First-principles data

We ran HSE on Mo on In's site in bixbyite In2O3 (Ia-3) (charge +2, spin 1/2, on the In site with 6 O at a mean 2.19 Å, about C2 symmetry, nucleus: In with 6 O at 2.17 to 2.22 Å, 5.12 Å from the atom with the most spin) and found that its indium-115 quadrupole coupling constant eQV_zz/h is -82.9 MHz, its quadrupole asymmetry parameter is 0.43 and its integrated spin magnetization in the atom's Voronoi volume is 0.000 electrons.